Calculations on Nb-site W (W(Nb)) (site 3 of 3) in 4H-NbSe2 (space group P-6m2, no. 187) (1/12 substitution) with GFN1-xTB (tight binding) yield a N(E) within ~0.4 eV of EF of 1.026 states/eV per atom.
Calculations on Ti7Rh (space group Immm) with BEEF-vdW yield a N(E) within ~0.2 eV of EF of 1.409 states/eV per atom.
Calculations on the (001) surface of Au2Cu (space group Pnma) (8.3 Å film) with WC (remark: doubtful) yield a vacuum work function of 4.63 eV.
With rVV10, we obtain for Se-site P (P(Se)) (site 3 of 4) in Pt5Se8Te2 (space group P-3m1, no. 164) (1/24 substitution) a N(E) within ~0.4 eV of EF of 0.339 states/eV per atom.